First-principles data

| crystal | space group | case | theory | electron affinity [eV] |
|---|---|---|---|---|
| ordered AlP<sub>0.5</sub>Sb<sub>0.5</sub>(110) slab | I-42d | 8.2 Å film | DFT-r2SCAN | 4.18 |
| ordered MgS<sub>0.5</sub>Se<sub>0.5</sub>(010) slab | Pmmn | 5.3 Å film | DFT-HSE06 | 2.48 |